Computed values

Within r2SCAN, LaO3Y (space group P3m1, #156) (remark: doubtful: it includes the strain energy of another functional's geometry) is found to have a formation energy of -3.79 eV per atom.
SnW2SiO8 (space group Imm2) was studied in PBEsol, where its formation energy equals -1.94 eV per atom.
Ag2Co3F8 (space group R-3m, #166) was studied in rev-vdW-DF2, where its formation energy equals -1.50 eV per atom.
Within PET-OMat-S (machine-learned potential), rock-salt CSi (space group Fm-3m, #225) is found to have a formation energy of 0.49 eV per atom. Experiment gives CSi (phase not stated) a formation enthalpy of -65.3 kJ/mol (298 K).
Within PBEsol, SnCd3Zn2O6 (space group P3m1) (remark: doubtful: it includes the strain energy of another functional's geometry) is found to have a formation energy of -1.08 eV per atom.
Within PBE, AlBi2O6Ru (space group P4/mmm, #123) is found to have a formation energy of -1.35 eV per atom.
Ba3Nb2SnO9 (space group Cmmm) was studied in PBE, where its formation energy equals -2.59 eV per atom.
Within LDA, AlGa2O6Sc (space group R3, #146) is found to have a formation energy of -3.04 eV per atom.